* amorphous InGaZnO4 with 6.9 OH per nm², surface O atom (bonded to Zn and 2 Ga, and to In of the adsorbate; 0.5 Å below the adsorbate-free surface's top heavy atom) beside the adsorbed product of the step O-In(acac)2* + H2O → O-In(OH)(acac)* + Hacac (earlier: In(acac)3 binds at O-H and loses acac as Hacac), coverage 0.86 per nm²: r2SCAN+rVV10 (remark: one small patch, and a learned potential made the glass; the surface is metastable, as it has a lower form; the product may have lower forms) bond distance R(O–Zn) 1.92 Å, min. O-Ga bond distance 1.93 Å, maximum O–Ga bond length 2.12 Å, bond length between surface O and adsorbate In 2.16 Å